Calculated properties

## FeSiB [Cmcm]
time-dependent r2SCAN results
main peak of electron energy loss by TDDFT: 21.8 eV

## Mg6WN8Se [Pm]
time-dependent r2SCAN results
main peak of electron energy loss by TDDFT: 19.6 eV

## Al6PtGd2Si4 [R-3m]
time-dependent r2SCAN results
main peak of electron energy loss by TDDFT: 16.1 eV

## CdSiP2 [I-42d]
time-dependent r2SCAN results
main peak of electron energy loss by TDDFT: 17.0 eV

## kagome Sn2Fe3 [R-3m]
time-dependent r2SCAN results
main peak of electron energy loss by TDDFT: 16.7 eV

## SrMnS2 [Pnma]
time-dependent r2SCAN results
main peak of electron energy loss by TDDFT: 17.1 eV

## CoFeS4 [P21/c]
time-dependent r2SCAN results
main peak of electron energy loss by TDDFT: 24.7 eV

## MnC6H2O4N2·2H2O [P-1]
time-dependent r2SCAN results
main peak of electron energy loss by TDDFT: 24.2 eV

## orthorhombic PdGe
time-dependent r2SCAN results
main peak of electron energy loss by TDDFT: 20.0 eV

## K2TcBr6 [Fm-3m]
time-dependent r2SCAN results
main peak of electron energy loss by TDDFT: 22.2 eV

## Cr2MnS4 [C2/m]
time-dependent r2SCAN results
main peak of electron energy loss by TDDFT: 21.8 eV

## Cu2Al2SeS3 [C2]
time-dependent r2SCAN results
main peak of electron energy loss by TDDFT: 18.8 eV

## Zn2Mo3N [P4132]
time-dependent r2SCAN results
main peak of electron energy loss by TDDFT: 23.9 eV

## SnAlV6 [Pm-3]
time-dependent LDA results
main peak of electron energy loss by TDDFT: 18.7 eV

## Heusler GaMnRu2 [Fm-3m]
time-dependent LDA results
main peak of electron energy loss by TDDFT: 25.6 eV

## Ir2MnHf3 [Cmmm]
time-dependent r2SCAN results
main peak of electron energy loss by TDDFT: 22.3 eV

## lacunar spinel GaV4Se8 [F-43m]
time-dependent r2SCAN results
main peak of electron energy loss by TDDFT: 20.4 eV

## Pt5WP [P4/mmm]
time-dependent r2SCAN results
main peak of electron energy loss by TDDFT: 29.2 eV

## MnCrB3 [Cmcm]
time-dependent r2SCAN results
main peak of electron energy loss by TDDFT: 25.2 eV

## NbUC2 [R-3m]
time-dependent r2SCAN results
main peak of electron energy loss by TDDFT: 26.4 eV

## Ir2Y5O12 [C2/m]
time-dependent r2SCAN results
main peak of electron energy loss by TDDFT: 37.0 eV

## RuGd2LiO6 [P21/c]
time-dependent r2SCAN results
main peak of electron energy loss by TDDFT: 34.9 eV

## Co2FeSi [Fm-3m]
time-dependent r2SCAN results
main peak of electron energy loss by TDDFT: 23.1 eV

## Al3AgAs2Te2 [P-4m2]
time-dependent r2SCAN results
main peak of electron energy loss by TDDFT: 15.2 eV

## BaMnSe2 [Pnma]
time-dependent r2SCAN results
main peak of electron energy loss by TDDFT: 23.0 eV

## IrCrO4 [Cmmm]
time-dependent r2SCAN results
main peak of electron energy loss by TDDFT: 31.1 eV

## Al2Si2O7 [C2/m]
time-dependent r2SCAN results
main peak of electron energy loss by TDDFT: 25.4 eV

## rock-salt SrS [Fm-3m]
time-dependent r2SCAN results
main peak of electron energy loss by TDDFT: 13.2 eV

## MAB phase AlMn2B2 [Cmmm]
time-dependent r2SCAN results
main peak of electron energy loss by TDDFT: 23.1 eV

## ULi2S3 [C2/m]
time-dependent r2SCAN results
main peak of electron energy loss by TDDFT: 18.1 eV

## ZrFeAl [Amm2]
time-dependent r2SCAN results
main peak of electron energy loss by TDDFT: 17.8 eV

## Zn6Ir11B5 [Pmm2]
time-dependent r2SCAN results
main peak of electron energy loss by TDDFT: 27.9 eV